Relaxed structures from a DFT study of N2 adsorbed on hydroxylated bixbyite In2O3(111), with 3.4 bridging OH per nm²

They can include metastable forms and reference structures, such as a clean host or a free molecule. Learned potentials proposed many of the starting structures, and made any amorphous part.

A slab (H12In48N2O78), relaxed in r2SCAN+rVV10 with the first 49 atoms held:
140
Lattice="14.3236 0 0 -7.1618 12.4046 0 0 0 28" pbc="T T F"
H 4.276 0.312 5.001
H 11.913 3.546 5
H 5.291 8.563 5
H 0.086 6.326 5.257
H -1.729 9.163 5.256
H 1.632 9.319 5.257
O 4.125 0.157 5.938
O 12.12 3.493 5.937
O 5.232 8.755 5.94
O -0.043 6.332 6.211
O 1.694 9.202 6.211
O -1.659 9.272 6.21
O 3.449 5.996 6.622
O -3.696 6.417 6.621
O 0.241 12.394 6.621
O 8.838 3.029 6.812
O 5.363 3.233 6.812
O 7.277 6.14 6.812
O 10.528 0.131 6.859
O 2.008 3.218 6.858
O 8.942 9.053 6.859
In -1.904 5.331 7.169
In 3.492 8.091 7.17
In -1.595 11.385 7.169
In 3.666 1.933 7.328
In 7.031 1.986 7.265
In 10.812 2.209 7.328
In 9.084 5.096 7.264
In 5.364 5.319 7.264
In 7 8.26 7.328
In -0.003 8.269 7.389
In 1.7 5.216 7.525
In -3.497 8.32 7.525
In 1.79 11.269 7.525
In 0.347 2.245 7.673
In -5.394 10.978 7.673
In 5.04 11.583 7.672
O 1.87 0.644 7.817
O 12.826 1.298 7.816
O 6.782 10.46 7.818
O -0.257 4.351 8.133
O 3.517 10.007 8.134
O -3.268 10.448 8.133
O 5.279 0.783 8.196
O 11.002 4.181 8.196
O 5.197 7.437 8.195
O -1.653 7.294 8.305
O 1.667 7.327 8.305
O -0.021 10.185 8.306
O 7.312 2.248 9.328
O 5.445 4.946 9.328
O 8.715 5.21 9.326
O 10.55 1.843 9.525
O 3.479 2.342 9.525
O 7.447 8.216 9.524
O 1.94 4.882 9.69
O -3.907 8.28 9.69
O 1.96 11.646 9.69
O 0.29 2.02 9.848
O -5.559 11.138 9.849
O 5.262 11.647 9.848
In 2.056 0.871 10.168
In 5.413 1.283 10.205
In 12.535 1.345 10.168
In 10.5 4.048 10.205
In 5.56 7.071 10.205
In 6.887 10.184 10.168
In 0 4.138 10.313
In -3.578 10.331 10.316
In 3.574 10.337 10.313
In 7.158 4.134 10.366
In 8.758 1.199 10.461
In 3.816 4.216 10.462
In 1.784 6.926 10.454
In 8.901 6.986 10.458
In -2.06 7.393 10.457
In 0.267 10.489 10.456
O -0.293 6.25 10.772
O 1.893 9.025 10.773
O -1.603 9.532 10.774
O -1.935 3.386 10.948
O 5.192 9.038 10.948
O -3.266 12.383 10.948
O 6.875 0.051 11.129
O 10.837 5.928 11.128
O 3.76 6.426 11.133
O 5.597 3.041 11.376
O 8.885 3.33 11.375
O 6.991 6.032 11.374
O 12.646 0.94 12.313
O 1.651 0.979 12.313
O 7.182 10.482 12.312
O 9.131 0.848 12.463
O 0.265 3.946 12.491
O 3.324 4.073 12.463
O 9.019 7.487 12.459
O -3.874 10.196 12.498
O 3.609 10.664 12.491
O 1.484 6.982 12.811
O -1.876 7.619 12.79
O 0.373 10.212 12.8
In -0.354 6.032 12.95
In 2.109 9.089 12.951
In -1.758 9.686 12.96
In -1.695 3.053 13.11
In 5.361 9.411 13.11
In -3.67 12.344 13.11
In 14.322 -0.001 13.209
In 7.328 0.01 13.322
In 3.495 6.053 13.327
In 10.648 6.346 13.32
In 8.962 2.955 13.448
In 5.233 3.166 13.449
In 7.279 6.287 13.446
In 10.833 0.175 13.463
In 1.893 2.932 13.464
In 8.752 9.295 13.463
O -2.009 5.055 13.776
O 3.783 8.141 13.775
O -1.781 11.619 13.772
O 7.053 2.124 13.893
O 8.956 5.051 13.892
O 5.466 5.236 13.892
O 3.676 1.839 14.043
O 10.889 2.267 14.042
O 6.911 8.299 14.043
O 0.029 1.939 14.403
O -5.5 11.406 14.403
O 5.463 11.461 14.403
O 2.177 4.781 14.703
O -4.123 8.117 14.717
O 1.926 11.901 14.706
H -0.11 1.948 15.356
H 5.525 11.336 15.356
H -5.426 11.521 15.357
H 2.388 4.733 15.64
H -4.351 7.91 15.628
N -1.086 9.128 15.633
H 1.866 12.136 15.636
N -0.947 9.14 16.716

A slab (H12In48N2O78), relaxed in r2SCAN+rVV10 with the first 49 atoms held:
140
Lattice="14.3236 0 0 -7.1618 12.4046 0 0 0 28" pbc="T T F"
H 4.276 0.312 5.001
H 11.913 3.546 5
H 5.291 8.563 5
H 0.086 6.326 5.257
H -1.729 9.163 5.256
H 1.632 9.319 5.257
O 4.125 0.157 5.938
O 12.12 3.493 5.937
O 5.232 8.755 5.94
O -0.043 6.332 6.211
O 1.694 9.202 6.211
O -1.659 9.272 6.21
O 3.449 5.996 6.622
O -3.696 6.417 6.621
O 0.241 12.394 6.621
O 8.838 3.029 6.812
O 5.363 3.233 6.812
O 7.277 6.14 6.812
O 10.528 0.131 6.859
O 2.008 3.218 6.858
O 8.942 9.053 6.859
In -1.904 5.331 7.169
In 3.492 8.091 7.17
In -1.595 11.385 7.169
In 3.666 1.933 7.328
In 7.031 1.986 7.265
In 10.812 2.209 7.328
In 9.084 5.096 7.264
In 5.364 5.319 7.264
In 7 8.26 7.328
In -0.003 8.269 7.389
In 1.7 5.216 7.525
In -3.497 8.32 7.525
In 1.79 11.269 7.525
In 0.347 2.245 7.673
In -5.394 10.978 7.673
In 5.04 11.583 7.672
O 1.87 0.644 7.817
O 12.826 1.298 7.816
O 6.782 10.46 7.818
O -0.257 4.351 8.133
O 3.517 10.007 8.134
O -3.268 10.448 8.133
O 5.279 0.783 8.196
O 11.002 4.181 8.196
O 5.197 7.437 8.195
O -1.653 7.294 8.305
O 1.667 7.327 8.305
O -0.021 10.185 8.306
O 7.313 2.246 9.328
O 5.448 4.945 9.328
O 8.718 5.211 9.328
O 10.55 1.843 9.525
O 3.479 2.343 9.524
O 7.448 8.217 9.525
O 1.941 4.882 9.69
O -3.907 8.278 9.689
O 1.958 11.645 9.69
O 0.29 2.021 9.847
O -5.56 11.139 9.847
O 5.262 11.647 9.847
In 2.056 0.873 10.166
In 5.415 1.282 10.206
In 12.535 1.345 10.168
In 10.501 4.049 10.206
In 5.562 7.071 10.205
In 6.886 10.184 10.169
In 0 4.138 10.313
In -3.581 10.33 10.311
In 3.574 10.337 10.313
In 7.16 4.134 10.366
In 8.759 1.198 10.462
In 3.817 4.217 10.462
In 1.785 6.927 10.455
In 8.902 6.987 10.463
In -2.059 7.391 10.455
In 0.267 10.488 10.455
O -0.293 6.25 10.774
O 1.891 9.026 10.775
O -1.604 9.528 10.773
O -1.934 3.386 10.947
O 5.192 9.037 10.947
O -3.266 12.382 10.944
O 6.873 0.046 11.133
O 10.841 5.93 11.132
O 3.763 6.424 11.132
O 5.598 3.041 11.375
O 8.886 3.329 11.376
O 6.993 6.033 11.375
O 12.647 0.941 12.313
O 1.649 0.981 12.308
O 7.182 10.484 12.312
O 9.13 0.845 12.464
O 0.266 3.944 12.49
O 3.326 4.07 12.464
O 9.022 7.485 12.465
O -3.879 10.194 12.485
O 3.608 10.664 12.491
O 1.489 6.979 12.807
O -1.864 7.621 12.806
O 0.368 10.204 12.807
In -0.347 6.029 12.954
In 2.109 9.089 12.955
In -1.769 9.686 12.953
In -1.695 3.053 13.11
In 5.361 9.412 13.11
In -3.679 12.339 13.102
In 14.322 -0.001 13.211
In 7.328 0.003 13.326
In 3.499 6.052 13.326
In 10.652 6.346 13.327
In 8.961 2.951 13.45
In 5.234 3.164 13.447
In 7.282 6.286 13.449
In 10.834 0.175 13.464
In 1.894 2.929 13.463
In 8.751 9.297 13.464
O -2.006 5.054 13.775
O 3.784 8.141 13.775
O -1.788 11.61 13.776
O 7.05 2.118 13.893
O 8.958 5.048 13.892
O 5.468 5.234 13.891
O 3.678 1.832 14.042
O 10.89 2.267 14.041
O 6.911 8.299 14.04
O 0.031 1.939 14.403
O -5.495 11.408 14.393
O 5.464 11.461 14.402
O 2.178 4.779 14.699
O -4.109 8.13 14.7
O 1.927 11.9 14.7
H -5.367 11.54 15.339
H -0.103 1.943 15.357
H 5.53 11.336 15.355
H 2.366 4.743 15.641
H -4.247 7.981 15.639
H 1.861 12.092 15.64
N -3.322 12.239 16.639
N 4.88 0.068 16.874

A slab (H12In48N2O78), relaxed in r2SCAN+rVV10 with the first 49 atoms held:
140
Lattice="14.3236 0 0 -7.1618 12.4046 0 0 0 28" pbc="T T F"
H 4.276 0.312 5.001
H 11.913 3.546 5
H 5.291 8.563 5
H 0.086 6.326 5.257
H -1.729 9.163 5.256
H 1.632 9.319 5.257
O 4.125 0.157 5.938
O 12.12 3.493 5.937
O 5.232 8.755 5.94
O -0.043 6.332 6.211
O 1.694 9.202 6.211
O -1.659 9.272 6.21
O 3.449 5.996 6.622
O -3.696 6.417 6.621
O 0.241 12.394 6.621
O 8.838 3.029 6.812
O 5.363 3.233 6.812
O 7.277 6.14 6.812
O 10.528 0.131 6.859
O 2.008 3.218 6.858
O 8.942 9.053 6.859
In -1.904 5.331 7.169
In 3.492 8.091 7.17
In -1.595 11.385 7.169
In 3.666 1.933 7.328
In 7.031 1.986 7.265
In 10.812 2.209 7.328
In 9.084 5.096 7.264
In 5.364 5.319 7.264
In 7 8.26 7.328
In -0.003 8.269 7.389
In 1.7 5.216 7.525
In -3.497 8.32 7.525
In 1.79 11.269 7.525
In 0.347 2.245 7.673
In -5.394 10.978 7.673
In 5.04 11.583 7.672
O 1.87 0.644 7.817
O 12.826 1.298 7.816
O 6.782 10.46 7.818
O -0.257 4.351 8.133
O 3.517 10.007 8.134
O -3.268 10.448 8.133
O 5.279 0.783 8.196
O 11.002 4.181 8.196
O 5.197 7.437 8.195
O -1.653 7.294 8.305
O 1.667 7.327 8.305
O -0.021 10.185 8.306
O 7.313 2.246 9.328
O 5.448 4.945 9.328
O 8.719 5.211 9.328
O 10.55 1.843 9.525
O 3.48 2.343 9.524
O 7.448 8.216 9.525
O 1.94 4.882 9.69
O -3.907 8.279 9.69
O 1.958 11.645 9.69
O 0.291 2.021 9.848
O -5.56 11.139 9.848
O 5.262 11.647 9.847
In 2.057 0.872 10.166
In 5.415 1.282 10.206
In 12.535 1.345 10.167
In 10.502 4.049 10.206
In 5.562 7.071 10.205
In 6.886 10.184 10.167
In 0 4.138 10.314
In -3.581 10.332 10.313
In 3.573 10.337 10.313
In 7.16 4.134 10.366
In 8.759 1.198 10.463
In 3.818 4.217 10.46
In 1.784 6.927 10.455
In 8.902 6.987 10.462
In -2.059 7.392 10.455
In 0.266 10.488 10.456
O -0.294 6.251 10.774
O 1.89 9.026 10.775
O -1.605 9.53 10.775
O -1.933 3.386 10.949
O 5.192 9.037 10.947
O -3.264 12.383 10.947
O 6.874 0.047 11.133
O 10.842 5.93 11.133
O 3.762 6.424 11.131
O 5.599 3.04 11.375
O 8.887 3.329 11.376
O 6.993 6.033 11.375
O 12.642 0.939 12.308
O 1.653 0.978 12.309
O 7.182 10.483 12.31
O 9.13 0.845 12.464
O 0.268 3.948 12.494
O 3.326 4.069 12.461
O 9.022 7.485 12.463
O -3.882 10.199 12.49
O 3.607 10.663 12.49
O 1.488 6.978 12.808
O -1.866 7.623 12.807
O 0.368 10.204 12.807
In -0.351 6.032 12.954
In 2.108 9.088 12.955
In -1.769 9.688 12.954
In -1.694 3.051 13.112
In 5.361 9.412 13.109
In -3.674 12.343 13.109
In 14.32 0 13.203
In 7.329 0.004 13.327
In 3.499 6.052 13.324
In 10.651 6.345 13.327
In 8.962 2.952 13.449
In 5.234 3.163 13.448
In 7.282 6.286 13.448
In 10.834 0.175 13.464
In 1.894 2.931 13.462
In 8.75 9.296 13.463
O -2.007 5.054 13.777
O 3.784 8.14 13.774
O -1.785 11.613 13.775
O 7.051 2.119 13.892
O 8.957 5.048 13.892
O 5.469 5.234 13.89
O 3.675 1.837 14.046
O 10.89 2.266 14.042
O 6.911 8.299 14.04
O 0.023 1.934 14.388
O -5.501 11.406 14.401
O 5.464 11.46 14.4
O 2.196 4.781 14.71
O -4.114 8.125 14.701
O 1.928 11.9 14.701
H -0.1 1.923 15.344
H 5.529 11.338 15.353
H -5.427 11.523 15.354
H 2.442 4.738 15.638
H -4.25 7.975 15.641
H 1.865 12.092 15.64
N 0.862 2.664 17.325
N 1.425 3.444 17.841

A slab (H12In48N2O78), relaxed in r2SCAN+rVV10 with the first 49 atoms held:
140
Lattice="14.3236 0 0 -7.1618 12.4046 0 0 0 28" pbc="T T F"
H 4.276 0.312 5.001
H 11.913 3.546 5
H 5.291 8.563 5
H 0.086 6.326 5.257
H -1.729 9.163 5.256
H 1.632 9.319 5.257
O 4.125 0.157 5.938
O 12.12 3.493 5.937
O 5.232 8.755 5.94
O -0.043 6.332 6.211
O 1.694 9.202 6.211
O -1.659 9.272 6.21
O 3.449 5.996 6.622
O -3.696 6.417 6.621
O 0.241 12.394 6.621
O 8.838 3.029 6.812
O 5.363 3.233 6.812
O 7.277 6.14 6.812
O 10.528 0.131 6.859
O 2.008 3.218 6.858
O 8.942 9.053 6.859
In -1.904 5.331 7.169
In 3.492 8.091 7.17
In -1.595 11.385 7.169
In 3.666 1.933 7.328
In 7.031 1.986 7.265
In 10.812 2.209 7.328
In 9.084 5.096 7.264
In 5.364 5.319 7.264
In 7 8.26 7.328
In -0.003 8.269 7.389
In 1.7 5.216 7.525
In -3.497 8.32 7.525
In 1.79 11.269 7.525
In 0.347 2.245 7.673
In -5.394 10.978 7.673
In 5.04 11.583 7.672
O 1.87 0.644 7.817
O 12.826 1.298 7.816
O 6.782 10.46 7.818
O -0.257 4.351 8.133
O 3.517 10.007 8.134
O -3.268 10.448 8.133
O 5.279 0.783 8.196
O 11.002 4.181 8.196
O 5.197 7.437 8.195
O -1.653 7.294 8.305
O 1.667 7.327 8.305
O -0.021 10.185 8.306
O 7.313 2.246 9.328
O 5.447 4.945 9.328
O 8.718 5.211 9.328
O 10.55 1.843 9.525
O 3.479 2.343 9.525
O 7.448 8.216 9.525
O 1.942 4.883 9.689
O -3.907 8.279 9.69
O 1.958 11.645 9.69
O 0.29 2.021 9.847
O -5.56 11.139 9.848
O 5.262 11.646 9.846
In 2.056 0.873 10.169
In 5.414 1.282 10.206
In 12.535 1.345 10.166
In 10.501 4.049 10.206
In 5.562 7.071 10.205
In 6.886 10.184 10.169
In 0.001 4.139 10.311
In -3.581 10.332 10.313
In 3.574 10.337 10.313
In 7.159 4.134 10.366
In 8.758 1.198 10.462
In 3.817 4.217 10.463
In 1.786 6.927 10.455
In 8.902 6.987 10.462
In -2.059 7.392 10.455
In 0.266 10.488 10.456
O -0.293 6.252 10.773
O 1.891 9.027 10.775
O -1.605 9.53 10.775
O -1.933 3.386 10.945
O 5.192 9.037 10.947
O -3.266 12.383 10.948
O 6.874 0.047 11.132
O 10.842 5.93 11.132
O 3.763 6.424 11.132
O 5.598 3.041 11.376
O 8.886 3.329 11.375
O 6.993 6.032 11.376
O 12.644 0.938 12.308
O 1.649 0.979 12.312
O 7.18 10.483 12.313
O 9.13 0.846 12.464
O 0.268 3.949 12.485
O 3.325 4.072 12.465
O 9.022 7.485 12.464
O -3.882 10.198 12.491
O 3.608 10.663 12.491
O 1.489 6.981 12.806
O -1.864 7.621 12.807
O 0.368 10.205 12.807
In -0.347 6.031 12.953
In 2.109 9.089 12.955
In -1.769 9.687 12.955
In -1.689 3.05 13.102
In 5.361 9.411 13.109
In -3.675 12.342 13.11
In 14.32 0 13.211
In 7.328 0.004 13.327
In 3.498 6.052 13.327
In 10.652 6.345 13.326
In 8.961 2.951 13.447
In 5.234 3.164 13.449
In 7.283 6.285 13.449
In 10.835 0.176 13.463
In 1.892 2.931 13.465
In 8.75 9.295 13.464
O -2.004 5.051 13.776
O 3.783 8.141 13.775
O -1.785 11.612 13.775
O 7.052 2.119 13.891
O 8.96 5.047 13.893
O 5.468 5.234 13.892
O 3.676 1.837 14.04
O 10.892 2.27 14.041
O 6.911 8.298 14.041
O 0.024 1.943 14.393
O -5.501 11.406 14.402
O 5.462 11.463 14.403
O 2.171 4.781 14.7
O -4.113 8.123 14.7
O 1.929 11.902 14.699
H -0.156 1.987 15.339
H 5.526 11.344 15.357
H -5.426 11.526 15.355
H 2.369 4.737 15.64
H -4.248 7.97 15.64
H 1.866 12.081 15.642
N -1.844 3.384 16.63
N 11.732 4.14 16.875
